DFT results

According to SevenNet-0 (machine-learned potential), Zr3Ti3SiAs2 in P-62m has a volume of 18.0 Å³/atom. According to rigid-ion Morse (force field), magnesium zinc oxide (Mg3ZnO4) in R-3m has a volume of 9.4 Å³/atom.